When MoTi3B4 (Pm) is calculated with r2SCAN, the shear elastic modulus is 205 GPa and the elastic modulus (E) is 480 GPa.

We ran r2SCAN on Co3Fe2Mn (P4/mmm) and found that its shear elastic modulus is 126 GPa and its elastic modulus (E) is 315 GPa.

When SnGa4O8 (C2/m) is calculated with r2SCAN, the shear elastic modulus is 73 GPa and the elastic modulus (E) is 190 GPa.

We ran r2SCAN on cubic thallium sesquioxide and found that its shear elastic modulus is 34 GPa and its elastic modulus (E) is 94 GPa.

When diyttrium trichloride (Y2Cl3) (C2/m) is calculated with r2SCAN, the shear elastic modulus is 20 GPa and the elastic modulus (E) is 49 GPa.

We ran r²SCAN+U on Ti3FeNaO8 (Cm) and found that its shear elastic modulus is 77 GPa and its elastic modulus (E) is 204 GPa.

We ran r2SCAN on Sr2(CN2)F2 (P-3m1) and found that its shear elastic modulus is 14 GPa and its elastic modulus (E) is 39 GPa.

When beta-Al2Ca3N4 is calculated with r2SCAN, the shear elastic modulus is 76 GPa and the elastic modulus (E) is 188 GPa.

When FeNb4P (P4/mcc) is calculated with PBEsol, the shear elastic modulus is 95 GPa and the elastic modulus (E) is 248 GPa.

When alpha-sodium dodecahydrododecaborate is calculated with r2SCAN, the shear elastic modulus is 7 GPa and the elastic modulus (E) is 17 GPa.

We ran r2SCAN on ErVO3 (Pnma) and found that its shear elastic modulus is 95 GPa and its elastic modulus (E) is 247 GPa.

We ran r2SCAN on orthorhombic CoLa2O4 and found that its shear elastic modulus is 61 GPa and its elastic modulus (E) is 160 GPa.

We ran r²SCAN+rVV10 on Rb2AsS3 (C2/m) and found that its shear elastic modulus is 5 GPa and its elastic modulus (E) is 14 GPa.

When BeMgTe2 (I-42d) is calculated with r²SCAN+rVV10, the shear elastic modulus is 23 GPa and the elastic modulus (E) is 59 GPa.

We ran r2SCAN on AuSrBaN (Cmcm) and found that its shear elastic modulus is 19 GPa and its elastic modulus (E) is 50 GPa.

We ran r²SCAN+rVV10 on Ge5Te6 (R-3m) and found that its shear elastic modulus is 10 GPa and its elastic modulus (E) is 29 GPa.

We ran r2SCAN on TaCaN2 (R-3m) and found that its shear elastic modulus is 158 GPa and its elastic modulus (E) is 380 GPa.

We ran r2SCAN on NiIrO4 (I41md) and found that its shear elastic modulus is 94 GPa and its elastic modulus (E) is 247 GPa.

When ZnHf3O (Pm-3m) is calculated with r2SCAN, the shear elastic modulus is 19 GPa and the elastic modulus (E) is 55 GPa.

We ran r2SCAN on RbHTeO3 (P-1) and found that its shear elastic modulus is 7 GPa and its elastic modulus (E) is 18 GPa.

We ran r²SCAN+rVV10 on MgKAs (P4/nmm) and found that its shear elastic modulus is 20 GPa and its elastic modulus (E) is 51 GPa.

When Zr3Y5N8 (R-3m) is calculated with r2SCAN, the shear elastic modulus is 148 GPa and the elastic modulus (E) is 358 GPa.

When Ge2Te3 (P-31m) is calculated with r2SCAN, the shear elastic modulus is 6 GPa and the elastic modulus (E) is 14 GPa.

When Sn4Ga2Mn6Zr (P6/mmm) is calculated with r2SCAN, the shear elastic modulus is 57 GPa and the elastic modulus (E) is 139 GPa.

We ran r2SCAN on Al2IrO6 (Pnnm) and found that its shear elastic modulus is 103 GPa and its elastic modulus (E) is 257 GPa.

We ran r2SCAN on VZr (Fd-3m) and found that its shear elastic modulus is 6 GPa and its elastic modulus (E) is 18 GPa.

When Ti4GaN3 (P63/mmc) is calculated with r2SCAN, the shear elastic modulus is 158 GPa and the elastic modulus (E) is 381 GPa.

When AgZn2GaS4 (I-42m) is calculated with r2SCAN, the shear elastic modulus is 28 GPa and the elastic modulus (E) is 75 GPa.

We ran r2SCAN on Zr2NiN2 (I4/mmm) and found that its shear elastic modulus is 138 GPa and its elastic modulus (E) is 347 GPa.

When BaCaTe4 (P4/nbm) is calculated with r2SCAN, the shear elastic modulus is 20 GPa and the elastic modulus (E) is 51 GPa.

We ran r2SCAN on SnAg2CaS4 (P-42m) and found that its shear elastic modulus is 11 GPa and its elastic modulus (E) is 30 GPa.

When CaRhH3 (Pm-3m) is calculated with r2SCAN, the shear elastic modulus is 54 GPa and the elastic modulus (E) is 140 GPa.